Compound; Space group; Method; Film's extinction coefficient k at 193 nm; Film's refractive index n at 193 nm
SiSeS; P3₂21; r2SCAN with the gap of HSE06, with independent particles; 1.15; 2.24
Ba2AgReN4; P21/m; r2SCAN with the gap of HSE06, with independent particles; 1.38; 2.24
beta-MnS; -; r2SCAN with the gap of HSE06, with independent particles; 0.72; 1.99
DyBi₂O₄Cl; P4/mmm; r2SCAN with the gap of HSE06, with independent particles; 1.19; 2.90
Mg5ZrTa2N8; P1; r2SCAN with the gap of HSE06, with independent particles; 1.26; 2.14